DFT results

- the reaction cyclo[C(CH)CHCHCHCHCH]* + O* → cyclo[C(C)CHCHCHCHCH]* + OH* on Mo(110): harmonic transition-state theory on optB88-vdW//rev-vdW-DF2 (remark: the same calculation in rev-vdW-DF2 missed its lab check on barriers) log10(k_f/s⁻¹) at 200 °C, per site at unit coverages -0.6, log10(k_f/s⁻¹) at 300 °C, per site at unit coverages 1.8, log10(k_f/s⁻¹) at 400 °C, per site at unit coverages 3.5, log10 of the reverse rate coefficient in s⁻¹ per surface site at 300 °C, for unit coverages of the reacting species 9.4
- reaction IrO(chd)* → Ir(chd)* + O* on Ir(111), chd: 1,3-cyclohexadiene: harmonic transition-state theory on rev-vdW-DF2 (remark: this method missed its lab check on barriers) log10 of the rate constant of the forward reaction in s⁻¹ at 200 °C 9.4, log10 of the rate constant of the forward reaction in s⁻¹ at 300 °C 10.2, log10 of the rate constant of the forward reaction in s⁻¹ at 400 °C 10.7, log10 of the reverse rate coefficient in s⁻¹ per surface site at 300 °C, for unit coverages of the reacting species 7.9
- surface reaction AlBrI* → AlBr* + I* on the Al-terminated γ-TiAl(110) surface: harmonic transition-state theory on rev-vdW-DF2 (remark: this method missed its lab check on barriers) log10 of the rate constant of the forward reaction in s⁻¹ at 200 °C 10.1, log10 of the rate constant of the forward reaction in s⁻¹ at 300 °C 10.5, log10 of the rate constant of the forward reaction in s⁻¹ at 400 °C 10.8, log10 of the reverse rate coefficient in s⁻¹ per surface site at 300 °C, for unit coverages of the reacting species 11.8
- elementary step BH3* → BH2* + H* on Cl-covered Rh(111) with 4.0 preadsorbed Cl atoms per nm², lateral cell area: 1.01 nm²: harmonic transition-state theory on RPBE//rev-vdW-DF2 log10 of the rate constant of the forward reaction in s⁻¹ at 200 °C 12.7, log10 of the rate constant of the forward reaction in s⁻¹ at 300 °C 12.9, log10 of the rate constant of the forward reaction in s⁻¹ at 400 °C 13.0, log10 of the reverse rate coefficient in s⁻¹ per surface site at 300 °C, for unit coverages of the reacting species 12.2
- step in which adsorbed N2H4 and adsorbed O react to give adsorbed NH2NH and adsorbed OH on Ru(0001): harmonic transition-state theory on rev-vdW-DF2 (remark: this method missed its lab check on barriers) log10(k_f/s⁻¹) at 200 °C, per site at unit coverages 7.9, log10(k_f/s⁻¹) at 300 °C, per site at unit coverages 8.7, log10(k_f/s⁻¹) at 400 °C, per site at unit coverages 9.3, log10 of the reverse rate coefficient in s⁻¹ per surface site at 300 °C, for unit coverages of the reacting species 8.4
- elementary step Mo(NH3)Br3* → Mo(NH2)Br3* + H* on β-Mo2N(001) (Mo/N termination): harmonic transition-state theory on optB88-vdW//rev-vdW-DF2 (remark: the same calculation in rev-vdW-DF2 missed its lab check on barriers; the barrier may be far too high, as the path may not begin at the reactant's lowest pose) log10 of the rate constant of the forward reaction in s⁻¹ at 200 °C 5.8, log10 of the rate constant of the forward reaction in s⁻¹ at 300 °C 6.9, log10 of the rate constant of the forward reaction in s⁻¹ at 400 °C 7.8, log10 of the reverse rate coefficient in s⁻¹ per surface site at 300 °C, for unit coverages of the reacting species -2.1
- SiF3(ads) → SiF2(ads) + F(ads) on the W(110) surface: harmonic transition-state theory on rev-vdW-DF2 (remark: this method missed its lab check on barriers) log10 of the rate constant of the forward reaction in s⁻¹ at 200 °C 6.7, log10 of the rate constant of the forward reaction in s⁻¹ at 300 °C 7.8, log10 of the rate constant of the forward reaction in s⁻¹ at 400 °C 8.5, log10 of the reverse rate coefficient in s⁻¹ per surface site at 300 °C, for unit coverages of the reacting species 9.4
- reaction Cu(acac)2* → Cu(acac)* + acac* on Al-terminated θ-CuAl2(001) precovered with 3.8 CH3 per nm², 1.83 nm² cell, acac: acetylacetonate: harmonic transition-state theory on rev-vdW-DF2 (remark: this method missed its lab check on clean surfaces' barriers; the surface itself rearranges; it may split as it lands; the barrier may be far too high, as the path may not begin at the reactant's lowest pose; the layer rearranges into a higher form than its reference, and a lower one may exist; the search may have missed a lower arrangement of the layer; an earlier saddle may be higher; may be too fast, as any rise to the separated fragments isn't counted) log10 of the rate constant of the forward reaction in s⁻¹ at 200 °C 8.1, log10 of the rate constant of the forward reaction in s⁻¹ at 300 °C 9.0, log10 of the rate constant of the forward reaction in s⁻¹ at 400 °C 9.6